Calculated properties

formula & case & functional & remark & energy relative to the preferred form with site symmetry 1 [eV] & mean Mo nearest-neighbour bond length [angstrom] & shortest bond length around Mo [angstrom] & d_max(Mo–NN) [angstrom] & displacement Δr of Mo relative to the host lattice site [angstrom] & net magnetisation per impurity atom [μ_B] \\
\hline
Mo:MgZnO2 (Pmc2₁) at [Mo] = 6.6×10²⁰ cm⁻³, i.e. 3.12% of the Zn sites & ordered alloy, periodic array of neutral dopants, at the undoped r2SCAN lattice, lowest competing form, site symmetry 1 & r²SCAN & not checked against measurements & 0.18 & 2.111 & 2.006 & 2.292 & 0.35 & 3.9 \\